First-principles data

With r²SCAN+D4, we obtain for IrSe2Br [Pnma, orthorhombic] a mass density of 8.40 g/cm³ and a signed distance to the hull of all other phases (positive above) of 147 meV per atom.
Calculations on Ca2Ni3Ru3B4 [Cmmm] with DFT (r2SCAN) yield a mass density of 6.90 g/cm³, a crystal binding energy relative to isolated atoms of 5.50 eV per atom and a total DOS at the Fermi energy of 0.22 per eV per atom.
With r²SCAN+rVV10, we obtain for Mn5Ni4Be2Sb [P4/mmm, tetragonal] a mass density of 7.22 g/cm³, a signed distance to the hull of all other phases (positive above) of 58 meV per atom, a crystal binding energy relative to isolated atoms of 4.20 eV per atom and a total DOS at the Fermi energy of 0.29 per eV per atom.
With DFT (PBE), we obtain for LaPt3 [R-3m, rhombohedral] a magnetic moment of 0.0 μB/atom.